Calculated properties

formula & symmetry & case & functional & remark & ionization potential [eV] \\
\hline
HfZrSe3Te & C2/m & sheet, 1 layer & HSE06+D3 & - & 5.6 \\
orthorhombic FrAuSe & Cmcm & (100)-oriented surface, 14.6 Å film & HSE & - & 4.5 \\
In5Ga3Te4Se4 & Cm & sheet, 2 layers & HSE06+D3(BJ) & doubtful & 5.4 \\
AlPSiS & - & neutral silicon monovacancy in a sheet, 48-atom cell & GAM & doubtful & 5.8 \\